DFT results

Ga2Ba3Ge2 in No. 71, tin-on-gallium substitution (Sn_Ga), 1 out of 10 by MACE-MPA-0 (machine-learned potential) => substitution energy -0.1 eV
Ni12Zr2Si7 in No. 147, antimony-on-silicon substitution (Sb_Si) (6-fold site), 1 out of 14 by OFR2 (remark: doubtful: it includes the strain energy of another functional's geometry) => substitution energy 1.0 eV
Ni2AuSe3 in P-3m1, Pd substituting for Ni (6-fold site), 1 in 12 by PET-OMat-S (machine-learned potential) => substitution energy -0.2 eV
TiSi3C4 in No. 38, hafnium-on-titanium substitution (Hf_Ti), 1 out of 6 by SevenNet-0 (machine-learned potential) => substitution energy 0.4 eV
IrKCs2O6 in No. 225, sulfur-on-oxygen substitution (S_O), 1 out of 24 by hybrid DFT (HSE06) => substitution energy 2.0 eV
Zn2Hg3Mg2Te7 in No. 1, indium-on-zinc substitution (In_Zn) (site 1 of 2), 1 out of 4 by r2SCAN+D3(BJ)-ATM (remark: doubtful) => substitution energy 0.9 eV
MgSrGe in No. 62, bismuth-on-germanium substitution (Bi_Ge), 1 out of 8 by optB86b-vdW (remark: doubtful: it includes the strain energy of another functional's geometry) => substitution energy 0.1 eV
Cu5SnAs in P4/mmm, Ge substituting for As, 1 in 4 by r2SCAN+SOC (remark: doubtful: it includes the strain energy of another functional's geometry) => substitution energy 0.2 eV
Ru2B3 in No. 194, germanium-on-ruthenium substitution (Ge_Ru), 1 out of 16 by BEEF-vdW (remark: doubtful: it includes the strain energy of another functional's geometry) => substitution energy 4.9 eV
VInO4-V, iron-on-indium substitution (Fe_In), 1 out of 4 by DFT-LDA (remark: doubtful: it includes the strain energy of another functional's geometry) => substitution energy 1.6 eV
ordered SrZn2In0.5Al1.5 in No. 21, gallium-on-zinc substitution (Ga_Zn) (site 2 of 3), 1 out of 12 by PET-OMat-S (machine-learned potential) => substitution energy -0.3 eV
V3Co2Ga2 in R-3m, Mo substituting for V (next to 4 Co, 6 Ga and 4 V), 1 in 12 by DFT (PBEsol) => substitution energy 0.5 eV
WTa3Ca3N8 in No. 166, chlorine-on-nitrogen substitution (Cl_N) (6-fold site), 1 out of 16 by DFT (PBEsol) => substitution energy 3.4 eV
ilmenite-type TiMgO3, palladium-on-titanium substitution (Pd_Ti), 1 out of 8 by hybrid DFT (HSE06) => substitution energy 9.2 eV
InSiTe3 in No. 162, cadmium-on-indium substitution (Cd_In), 1 out of 6 by PET-MAD-S 1.6+D3(BJ) (machine-learned potential) => substitution energy 0.3 eV
Pb3O4 in No. 55, platinum-on-lead substitution (Pt_Pb) (site 2 of 2), 1 out of 12 by hybrid DFT (HSE06) => substitution energy 2.0 eV